First-principles data

crystal  theory  remark  stacking fault energy [J/m²]
I2 stacking fault on (0 0 0 1) with displacement vector 1/3[1 0 -1 0] in hcp Ru  PBEsol  not checked against measurements  0.664